First-principles data

* Ga2Al10As7PSb4 (Cm): optPBE-vdW GaAl₅As₄Sb₂–GaAl₅P₄Sb₂ mixing energy (P3m1 endmembers as reference) 4.403 meV/atom